According to HSE06 on r2SCAN geometries, a Zn atom (bonded to 4 O; 2.35 Å from the defect) at interstitial H (charge -1; as a hydroxyl; nearest metals Zn at 2.3 Å, Zn at 2.5 Å, Zn at 2.6 Å, In at 2.7 Å and Ga at 3.3 Å) in a-InGaZnO4 (remark: such values missed their lab check; a learned potential made the glass; it may ionize in a larger cell; metals trap two of the electrons, and in HSE06 such forms are almost never as stable as charge +1) has a quadrupole coupling C_Q of ⁶⁷Zn of -15.8 MHz.